{"formula": "isolated slab with 5 metal-atom layers built from bulk ferroelectric Pca21 Hf0.5Zr0.5O2 in the (111) orientation", "case": "c-axis polarization, alternating hafnium and zirconium planes, H2O uptake of 1 per 45 Å² per side", "xc": "r²SCAN on r²SCAN+rVV10 geometries", "remark": "not checked against measurements; includes the effect of the field from its faces' net charge", "slab energy in excess of the bulk crystal and free H2O at 0 K, divided by the total area of both surfaces [J/m2]": 0.854, "energy measured from the monoclinic (P21/c) bulk and a reservoir of free H2O at 0 K [meV per cation]": 296.6}